Calculated properties

Compound	Space group	System	Method	Remark	Result
Al₃Ni₂Y	P6/mmm, no. 191	-	GGA-PBE	-	largest on-site spin moment 0.000 μ_B
dicobalt nitride (Co₂N)	P-31m, no. 162	-	PBEsol+DMFT	-	max. long-lived d moment (PM state) 0.323 μ_B; largest instantaneous d-shell magnetic moment 1.551 μ_B; mass enhancement m*/m 1.702
NiPrSi	I4₁md, no. 109	-	r²SCAN	-	mean atomic volume 20 Å³ per atom
Cu₅Co₂	R-3m, no. 166	-	GGA-PBEsol	-	DOS within ~0.2 eV of EF 0.482 states/eV per atom; spin polarization near the Fermi level -34.99 %; largest on-site spin moment 1.583 μ_B
SnMg₂SiAs₄	I-4, no. 82	(100) in-plane biaxial strain of +2%	GGA-PBEsol	-	mean atomic volume 26 Å³ per atom
Ga₃InSb₃As	R3m, no. 160	[11-20] axis strained uniaxially by -1%	GGA-PBEsol	-	mean atomic volume 28 Å³ per atom
Al₃RuTa₂	P6₃/mmc, no. 194	-	optB88-vdW	-	DOS within ~0.4 eV of EF 0.650 states/eV per atom
Pt₂Pd₃RuSi₃	Amm2, no. 38	-	GGA-PBEsol	-	lowest optical-branch frequency at the BZ center (negative for an imaginary mode) 53.37 cm-1
GdCr2Ge2	I4/mmm	on the lattice of NpCr2Ge2	PBEsol+U	-	net magnetization 1.4 μB/atom
VMgN₂	R-3m, no. 166	treated as non-magnetic	GGA-PBEsol	-	unit cell dimension a 2.887 Å; lattice parameter c 14.97 Å; theoretical density 4.760 g/cm^3; average nearest-neighbor distance ⟨dNN⟩ 2.054 Å
AuGa₃O₆	P-1, no. 2	-	HSE	-	computed minimum direct energy gap 3.246 eV
NiMn2S4	C2/m	-	GGA-PBEsol	not the ground state	DOS within ~0.2 eV of EF 0.718 states/eV per atom; spin polarization near the Fermi level 7.15 %; largest on-site spin moment 1.038 μ_B
FeCo2PtN	P4/mmm	at 12 GPa	HSE12s	-	net magnetization 1.5 μB/atom
Zr₂N₂Te	P6₃/mmc, no. 194	-	PET-OMAD-S (machine-learned potential)	-	elastic stiffness constant C44 74.46 GPa; isotropic Poisson ratio (VRH) 0.288; longitudinal wave speed cL in a polycrystal 5.740 km/s; polycrystalline transverse sound velocity 3.133 km/s; Debye temperature from elastic constants 410.0 K
Mo₄WSi₃	I4/mcm, no. 140	+1.5% [100]/[001] shear strain	GGA-PBEsol	-	spectral reflectance at 589 nm 49.26 %; index of refraction at 589 nm 3.625; extinction coefficient k at 589 nm 2.680; index of refraction at 193 nm 2.335; extinction coefficient k at 193 nm 2.098
RuMn	Imma, no. 74	constrained to the VRu lattice	GGA-PBEsol	-	net magnetization 1.3 μB/atom
antiferroelectric lead zirconate	-	+3% biaxial strain in (001), no Poisson relaxation	r²SCAN	doubtful	electron band mass 0.41 m_e
AuCuS	Cmcm	-	GGA-PBEsol	-	compression modulus 69 GPa
Fe₃N₈	R-3m, no. 166	120° magnetically ordered state	HSE	-	largest on-site spin moment 0.970 μ_B; ΔE vs. the FM-start solution 51.62 meV per Fe atom
K2SiS3	C2/m	-	r²SCAN	-	computed band gap 3.1 eV
tantalum disulfide (TaS₂)	-	2D slab, uniaxially strained in-plane by +2.4%, normal to a shortest lattice vector	MACE-MPA-0 (machine-learned potential)	-	elastic strain energy 4.498 meV per atom; σ2D (uniaxial, tensile positive) 1.886 N/m
L12 SnPd₃	-	(001) in-plane biaxial strain of -3%	TM	-	elastic strain energy 24.40 meV per atom; ⟨σ∥⟩ (tension positive) -8.454 GPa
Al₁₀Cu₂MoW₃	P4/mmm, no. 123	(001) in-plane biaxial strain of +1%	GGA-PBEsol	-	computed band gap 0.0 eV
AlTi₂BaO₆	Cm, no. 8	[001] axis strained uniaxially by -1%	MACE-MPA-0 (machine-learned potential)	-	mean atomic volume 11 Å³ per atom
Co₆NiGe	P-6m2, no. 187	-	MS-PBEl	-	DOS within ~0.2 eV of EF 0.642 states/eV per atom; spin polarization near the Fermi level -47.65 %; largest on-site spin moment 1.724 μ_B
BiSrSbB₂O₇	R3, no. 146	-	GGA-PBEsol	-	mean atomic volume 13 Å³ per atom
AlRbSbH	P6₃mc, no. 186	-	PET-OMAD-S (machine-learned potential)	-	mean atomic volume 27 Å³ per atom
InNi₆Mn	P4/mmm, no. 123	-	SevenNet-l3i5 (machine-learned potential)	-	polycrystalline shear modulus in the Voigt-Reuss-Hill approximation 58.16 GPa; Young's modulus E in the Hill approximation 155.0 GPa; elastic stiffness constant C11 212.2 GPa; elastic stiffness constant C12 99.72 GPa; elastic stiffness constant C13 139.1 GPa; elastic stiffness constant C33 220.7 GPa
Cr7Sn	Pm-3	-	MACE-MPA-0 (machine-learned potential)	-	compression modulus 193 GPa
C₅H₆N₂O₄	P-1, no. 2	(010) in-plane biaxial strain of +1%	r²SCAN+D3(BJ)	-	elastic strain energy 0.080 meV per atom; ⟨σ∥⟩ (tension positive) 0.204 GPa
MnScC₂	P4/nmm, no. 129	-	r²SCAN	doubtful	mean atomic volume 11 Å³ per atom
BaPd5	F-43m	-	r²SCAN	-	DOS within ~0.2 eV of EF 0.719 states/eV per atom